reaction cyclo[C(CH2CH3)(SiH2)CHCHCHCH]* → (EtCp)* + SiH2* on Ni/Si-terminated NiSi(010) (axes b < a < c) / harmonic transition-state theory on rev-vdW-DF2 (remark: this method missed its lab check on barriers) / log10 of the forward rate constant in s⁻¹ (200 °C) 5.5 / log10 of the forward rate constant in s⁻¹ (300 °C) 6.8 / log10 of the forward rate constant in s⁻¹ (400 °C) 7.8 / log10 of the backward rate constant in s⁻¹ (300 °C, per site at unit coverages) 2.5
aqueous Ge-Si scission with OH⁻ as the etching species (Ge(GeH₃)₂(OH)-SiH₃ cluster for SiGe), 3 further explicit waters, etchant at 1 mol/L, associative path / ωB97M-V/SMD//B3LYP-D4 (remark: this method missed its lab check; ωB97M-V's barriers for Ge and SiGe are far above those from measured etch rates) / gas-phase electronic part of the Gibbs energy barrier at 25 °C -34.2 kJ/mol / continuum solvation part of the Gibbs energy barrier at 25 °C 71.5 kJ/mol / zero-point part of the Gibbs energy barrier at 25 °C -3.0 kJ/mol / thermal enthalpy part of the Gibbs energy barrier at 25 °C -0.7 kJ/mol / entropic (-TΔS) part of the Gibbs energy barrier at 25 °C 54.4 kJ/mol
subsurface interstitial C under the Al/Rh-terminated RhAl(110) surface, 1.3 C atoms/nm², most stable site up to 2.15 Å deep / BEEF-vdW on rescaled rev-vdW-DF2 geometries (remark: the same calculation in rev-vdW-DF2 missed its lab check on pure metals) / absorption energy (C taken from gaseous CH4 minus 2 H2, negative if exothermic) 4.04 eV / energy relative to C on the surface 0.84 eV
gaseous Sn(NCO)4, name: tetrakis(isocyanato)tin / ωB97X-D3(BJ) / zero-point energy 1.463 eV
the gas-phase dissociation InH(NH2)2⁻ → In(NH2)2⁻ + H / ωB97M-V//ωB97X-D3(BJ) (remark: not checked against measurements) / dissociation energy at 0 K 1.56 eV
TiN(100) + 2.8 F/nm² (adsorbed on the bare surface), 0.71 nm² cell / r2SCAN+rVV10 (remark: from a provisional projection) / mean F-Ti ICOHP (added F bonded to 1 Ti) -5.97 eV / mean F-Ti bond order ICOBI (added F bonded to 1 Ti) 0.84
aqueous Si-O scission with H₂PO₄⁻ as the etching species (SiF₃-OSiH₃ cluster for SiO₂), 3 further explicit waters, etchant at 1 mol/L, an alternative to the lowest path found, associative path / ωB97M-V/SMD//B3LYP-D4 (remark: this method missed its lab check) / Gibbs energy barrier at 25 °C (largest rise from the reactants or any minimum reached first) 32.4 kJ/mol
β-lithium aluminide in Fd3̄m / RPBE / lattice constant a 6.414 Å [measured: a = 6.37 Å (δ, cubic)]
surface reaction SiF₂CH₃_ads → CH₃_ads + SiF₂_ads over Ru(0001) / rev-vdW-DF2 / C-Si distance in the transition state (breaking bond) 2.17 Å / magnitude of the transition state's imaginary frequency (rigid slab) 101 cm-1 / net Bader charge on the adsorbate in the transition state 0.00 e / zero-point correction to the forward barrier -0.03 eV
NiAl (CsCl prototype), Σ3 (111)[11̄0] symmetric tilt grain boundary, Ru on Al site, one solute atom per 0.57 nm² / PBEsol (remark: not checked against measurements) / Rice-Wang change in the work of separation per solute atom (negative if embrittling) (solute at its most stable site on either fracture surface) -0.17 eV
gaseous PbOF2, name: difluorooxolead / binary-encounter-Bethe (BEB) theory on Hartree-Fock orbitals with an ωB97M-V threshold (remark: not checked against measurements; too low, as an outer core shell is left out) / peak total electron-impact ionization cross section 6.46 Å² / electron energy at the peak of the ionization cross section 100 eV
a 3-atom Mo cluster on monolayer MoS2, unreacted with the surface / PBEsol (remark: the same calculation in r2SCAN+rVV10 missed its lab check; the flat form isn't level) / energy of the heaped or upright form less the flat-lying form 0.29 eV